DFT results

With PBEsol, we obtain for cubic AlRu (space group Pm-3m) (tensile axis ∥ [210], all other σ_ij = 0) a tensile stress (true) at 15% extension of 26.9 GPa. Calculations on an ordered alloy with Ge substituting for 1 of 8 In atoms in InP (space group F-43m) (cell formula In7GeP8, SG F-43m, charge 0, tensile axis [111], other σ_ij = 0) with r²SCAN yield a tensile stress (true) at 1% extension of 0.85 GPa, a tensile stress (true) at 2.5% extension of 2.13 GPa, a tensile stress (true) at 5% extension of 4.33 GPa, a tensile stress (true) at 7.5% extension of 6.49 GPa, a tensile stress (true) at 10% extension of 8.44 GPa and a tensile stress (true) at 12.5% extension of 10.0 GPa. Calculations on SiC (space group P63mc) (6H polytype, in tension along [10-10], other stresses relaxed) with PBEsol yield a tensile stress (true) at 1% extension of 4.57 GPa, a tensile stress (true) at 2.5% extension of 11.3 GPa, a tensile stress (true) at 5% extension of 21.6 GPa, a tensile stress (true) at 7.5% extension of 31.0 GPa, a tensile stress (true) at 10% extension of 39.0 GPa and a tensile stress (true) at 12.5% extension of 45.6 GPa. Calculations on CoAl (space group Pm-3m) (in tension along [211], other stresses relaxed) with RPBE yield a tensile stress (true) at 1% extension of 2.58 GPa, a tensile stress (true) at 2.5% extension of 5.97 GPa, a tensile stress (true) at 5% extension of 10.6 GPa, a tensile stress (true) at 7.5% extension of 14.2 GPa, a tensile stress (true) at 10% extension of 17.1 GPa and a tensile stress (true) at 12.5% extension of 19.1 GPa.